Formula & Space group & System & Method & Remark & Result \\
\hline
strontium arsenide (Sr$_3$As$_2$) & P$\bar{3}$m1, #164 & (0001) face, 20.2 Å thick & PBEsol+D3(BJ) & doubtful: it includes the strain energy of another functional's geometry & surface energy per unit area 0.7 J m⁻² \\
Au2 Cu3 Sn1 & C2, #5 & - & HISS & doubtful & energy relative to the composition-weighted average of Au$_5$Sn and Cu$_5$Sn in their R32 forms -38.67 meV atom⁻¹ \\
Mg2HgHf3Ti3Ag3 & Cmm2 & - & HISS+SOC & - & density of states N(E) averaged over approximately E$_F$ ± 0.4 eV 0.315 states/eV per atom; energy relative to the composition-weighted average of MgHfTiAg and HgHfTiAg in their P4mm forms -26.41 meV atom⁻¹ \\
Hf1 N3 Ti2 & P4/nmm, #129 & $\mathrm{C_{N}}$ center (next to 6 Ti), on 1 of 24 sublattice sites & r2SCAN & - & ΔE$_{sub}$ 1.4 eV \\
B1 magnesia & - & $\mathrm{Nb_{Mg}}$ center, 3.7% Nb doping & HSE06 & - & lattice parameter along the a axis 4.222 Å; average bond length at the dopant site (6 nearest neighbors) 2.212 Å; change in average atomic volume 1.492 % \\
Ag2 As1 Bi5 Si4 & P1, #1 & - & r2SCAN & - & energy relative to the composition-weighted average of AgSi$_2$As$_3$ and AgSi$_2$Bi$_3$ in their Cc forms 15.07 meV atom⁻¹ \\
Ge1 In1 La2 (010) & Amm2, #38 & 4.6 Å thick & HSE06 & - & calculated E$_g$ 0.0 eV \\
Nb1 Rh1 (110) & Pmma, #51 & 6.5 Å thick & r2SCAN & - & surface energy per unit area 2.6 J m⁻² \\
Se4 V1 Zr1 (001) & P2$_1$, #4 & 13.1 Å thick & optB88-vdW & - & density of states N(E) averaged over approximately E$_F$ ± 0.2 eV 0.357 states/eV per atom; degree of spin polarisation around E$_F$ 95.91 %; highest spin magnetic moment among all atomic sites 1.215 μ_B \\
As1 Pd14 Zn1 & Amm2, #38 & - & OFR2 & - & density of states N(E) averaged over approximately E$_F$ ± 0.4 eV 1.119 states/eV per atom \\
Ga3NPSb & Imm2 & (100) surface, 7.3 Å film & r2SCAN+D3(BJ)-ATM & - & density of states N(E) averaged over approximately E$_F$ ± 0.2 eV 0.125 states/eV per atom \\
F6 Ni2 Sr1 & P$\bar{3}$1m, #162 & - & r2SCAN+rVV10 & - & calculated max. energy gap near E$_F$ 3.407 eV; calculated E$_{LUMO}$ − E$_{HOMO}$ 3.407 eV \\
spinel Yb$_2$MnSe$_4$ & - & neutral $\mathrm{Mn_{Yb}}$ center, calculated in a cell of 28 atoms & PBEsol & - & mean outward relaxation of the nearest neighbours around the defect -0.253 Å; maximum host-atom displacement Δr$_{max}$ 0.273 Å \\
Be2 N2 Sr1 & I4/mcm, #140 & - & r2SCAN+rVV10 & - & ΔH$_f$ -1.3 eV per atom \\
Cu1 Ga1 Ta4 & I422, #97 & - & HSE12 & - & density of states N(E) averaged over approximately E$_F$ ± 0.4 eV 0.422 states/eV per atom \\
CaAuAl & P4/nmm & In substituting for Al, 1 in 8 & v2-sregTM & - & density of states N(E) averaged over approximately E$_F$ ± 0.4 eV 0.454 states/eV per atom \\